DFT results

According to r2SCAN+rVV10, Sn2SSe3 (P3m1, no. 156) has a volume of 24.4 Å³ per atom.
According to DFT (PBEsol), SnPb6Si (Amm2, no. 38) has a volume of 27.9 Å³ per atom.
At the PET-OMat-S (machine-learned potential) level, V3Ta5 (P4/mmm, no. 123) (-1% biaxial strain in the (001) plane) shows a volume of 16.4 Å³ per atom.
According to DFT (PBEsol), Al5P2As3 (I-4m2) (at 1 GPa) has a volume of 21.6 Å³ per atom.